First-principles data

Mn2Ga3 (P-3m1) (no spin) was studied in BEEF-vdW (remark: doubtful: it includes the strain energy of another functional's geometry), where its energy difference ΔE with respect to the ferromagnetically initialised state equals 271.7 meV per Mn atom.
trigonal KMnBiCl6 (P312, No. 149) (no spin) was studied in BEEF-vdW (remark: doubtful: it includes the strain energy of another functional's geometry), where its energy difference ΔE with respect to the ferromagnetically initialised state equals 2860 meV per Mn atom.